Computed values

BeHg4Se5 in I-4
functional: DFT (r2SCAN)
remark: without LO-TO splitting
highest-frequency Γ mode without LO–TO splitting: 436 1/cm

cubic Cu1 Pb1 Rh2 in No. 225
functional: hybrid DFT (HSE06)
remark: without LO-TO splitting
highest-frequency Γ mode without LO–TO splitting: 188 1/cm

monoclinic Br2 Ca1 H4 Se2 in No. 12
functional: B3LYP
remark: without LO-TO splitting
highest-frequency Γ mode without LO–TO splitting: 2399 1/cm

rhombohedral Sc1 Se2 Zn1 in No. 166
functional: DFT (r2SCAN)
remark: without LO-TO splitting
highest-frequency Γ mode without LO–TO splitting: 278 1/cm

Hf2TiS6 in P-3m1
functional: DFT-LDA
remark: without LO-TO splitting
highest-frequency Γ mode without LO–TO splitting: 350 1/cm

tetragonal Fe2 Pt3 in No. 139
functional: MACE-MPA-0 (machine-learned potential)
remark: without LO-TO splitting
highest-frequency Γ mode without LO–TO splitting: 247 1/cm

V5Cu in Cmmm
functional: DFT (PBEsol)
remark: without LO-TO splitting
highest-frequency Γ mode without LO–TO splitting: 295 1/cm

gamma-yttrium disilicate
functional: DFT (PBEsol)
remark: without LO-TO splitting
highest-frequency Γ mode without LO–TO splitting: 1102 1/cm

rhombohedral Cu1 Ni1 Sn4 in No. 166
functional: hybrid DFT (HSE06)
remark: without LO-TO splitting
highest-frequency Γ mode without LO–TO splitting: 160 1/cm

MgZn3SeSTe2 in Pm
functional: MACE-MPA-0 (machine-learned potential)
remark: without LO-TO splitting
highest-frequency Γ mode without LO–TO splitting: 295 1/cm

Pt3Au2 in R-3m, +3% shear strain between [11-20] and [0001]
functional: EAM (force field)
remark: without LO-TO splitting
highest-frequency Γ mode without LO–TO splitting: 153 1/cm

W4GaC2As in P-6m2
functional: PET-OMAD-S (machine-learned potential)
remark: without LO-TO splitting
highest-frequency Γ mode without LO–TO splitting: 648 1/cm

tetragonal Al1 In2 Sc1 in No. 123, constrained to the YIn2Al lattice
functional: hybrid DFT (HSE06)
remark: without LO-TO splitting
highest-frequency Γ mode without LO–TO splitting: 206 1/cm

monoclinic Ba2BiTaO6, uniaxial [001] strain of +1%
functional: DFT (PBEsol)
remark: without LO-TO splitting
highest-frequency Γ mode without LO–TO splitting: 754 1/cm

rhombohedral Al3 B4 N7 in No. 160
functional: DFT (PBEsol)
remark: without LO-TO splitting
highest-frequency Γ mode without LO–TO splitting: 1223 1/cm

trigonal Al2 O9 Sr3 Ti1 in No. 164, +1% biaxial (0001) strain at constant perpendicular cell length
functional: DFT (r2SCAN)
remark: without LO-TO splitting
highest-frequency Γ mode without LO–TO splitting: 735 1/cm

cubic In1 Ir1 Mg1 Ti1 in No. 216
functional: DFT (r2SCAN)
remark: without LO-TO splitting
highest-frequency Γ mode without LO–TO splitting: 312 1/cm

TiPt6Pd in P4/mmm, at 15 GPa
functional: DFT (r2SCAN)
remark: without LO-TO splitting
highest-frequency Γ mode without LO–TO splitting: 225 1/cm

orthorhombic Ba2 O1 S3 Sn1 in No. 71
functional: hybrid DFT (HSE06)
remark: without LO-TO splitting
highest-frequency Γ mode without LO–TO splitting: 492 1/cm

HfMoSn2S8 in C2/m
functional: MACE-MPA-0 (machine-learned potential)
remark: without LO-TO splitting
highest-frequency Γ mode without LO–TO splitting: 315 1/cm

tetragonal Ag1 Mg1 Zn2 in No. 139
functional: PET-MAD-S 1.6 (machine-learned potential)
remark: without LO-TO splitting
highest-frequency Γ mode without LO–TO splitting: 253 1/cm

TaNi6In in P4/mmm
functional: DFT (PBEsol)
remark: without LO-TO splitting
highest-frequency Γ mode without LO–TO splitting: 264 1/cm

Mg2Nb2Ti in I4/mmm
functional: MACE-MPA-0 (machine-learned potential)
remark: without LO-TO splitting
highest-frequency Γ mode without LO–TO splitting: 214 1/cm

tetragonal Ir5 Ru3 in No. 123
functional: DFT (r2SCAN)
remark: without LO-TO splitting
highest-frequency Γ mode without LO–TO splitting: 240 1/cm

hexagonal Cu1 La1 Si1 in No. 194, -4.5% strain along the [11-20] axis, no transverse cell relaxation
functional: PET-OMat-S (machine-learned potential)
remark: without LO-TO splitting
highest-frequency Γ mode without LO–TO splitting: 314 1/cm

orthorhombic Mo2 Si3 Ti1 in No. 38, uniaxial [010] strain of +0.75%
functional: DFT (r2SCAN)
remark: without LO-TO splitting
highest-frequency Γ mode without LO–TO splitting: 399 1/cm

CrIr3 in Pm-3m
functional: vdW-DF
remark: without LO-TO splitting
highest-frequency Γ mode without LO–TO splitting: 172 1/cm

hexagonal Ag1 H6 Li1 Ru1 in No. 187
functional: PET-OMat-S (machine-learned potential)
remark: without LO-TO splitting
highest-frequency Γ mode without LO–TO splitting: 1978 1/cm

tetragonal Pd1 Ru1 Sc2 in No. 123
functional: DFT (r2SCAN)
remark: without LO-TO splitting
highest-frequency Γ mode without LO–TO splitting: 326 1/cm

PdAuZn in Cm, -2.25% biaxial strain in the (001) plane
functional: DFT (r2SCAN)
remark: without LO-TO splitting
highest-frequency Γ mode without LO–TO splitting: 199 1/cm

triclinic As2 S5 Se1 Sn3 in No. 1, +1% isotropic strain within the (010) plane
functional: SOGGA
remark: without LO-TO splitting
highest-frequency Γ mode without LO–TO splitting: 350 1/cm

tetragonal Bi1 Ni6 V1 in No. 123, -1% isotropic strain within the (001) plane
functional: DFT (r2SCAN)
remark: without LO-TO splitting
highest-frequency Γ mode without LO–TO splitting: 289 1/cm